Calculated properties

hybrid DFT (HSE06) run on near-interface V_O–F defect at Al₂O₃ on the cation-terminated In₀.₅Ga₀.₅As(001) surface, d = 0.1 Å into In₀.₅Ga₀.₅As, measured from interface 1 (Al₂O₃ on the upper, cation-terminated (001) face of In₀.₅Ga₀.₅As) (remark: one site in one model; shallow levels aren't counted; includes a wider rearrangement of the stack) finished: stable charge state across the In₀.₅Ga₀.₅As band gap = 1 e